We ran MACE-MPA-0 (machine-learned potential) on RbMg4Sb3 (P4/mmm) (at 2 GPa) and found that its lowest optical-branch frequency at the BZ center (negative for an imaginary mode) is 44.90 cm⁻¹. We ran PBEsol on Mg4SnSSe4 (R3m, No. 160) and found that its lowest optical-branch frequency at the BZ center (negative for an imaginary mode) is 52.59 cm⁻¹.